1. (11-20)-oriented Zn2InSb2 surface [P-3m1, no. 164], thickness t = 6.5 Å: r2SCAN+SOC work function 4.73 eV
2. AlPS3Se [P1, no. 1], Co_Al center, sublattice concentration 1/6: PBE0 (remark: doubtful) computed widest gap near the Fermi level 1.769 eV
3. MgAu6In [P-6m2, no. 187], neutral V_Au center (site 1 of 2), 24-atom supercell, referenced to the pure elements: PET-MAD-S 1.6 (machine-learned potential) formation energy 0.41 eV
4. CaAgCu4 [F-43m, no. 216], Na_Ca center, sublattice concentration 1/4: DFT-PBEsol density of states within about 0.4 eV of the Fermi level 0.353 states/eV per atom